Compound	Symmetry	Theory	400–700 nm absorption cross section per volume of a sphere in water in the small-particle limit [μm²/μm³]	700–1350 nm absorption cross section per volume of a sphere in water in the small-particle limit [μm²/μm³]
La3IrSn3Ge2	P-62m	DFT-r2SCAN	12	5.3